Simulation summary

| Crystal | System | Theory | Remark | Oxygen-17 quadrupolar coupling C_Q [MHz] |
|---|---|---|---|---|
| a-InGaZnO4 (cooling rate 270 K/ps) | O atom (bonded to 3 Ga; 2.75 Å from the defect) at interstitial H (charge +1; as a hydroxyl; nearest metals Zn at 2.6 Å, In at 2.6 Å, In at 2.7 Å, Ga at 3.4 Å and Ga at 3.4 Å) | HSE06 on r2SCAN geometries | such values missed their lab check; a learned potential made the glass | 4.28 |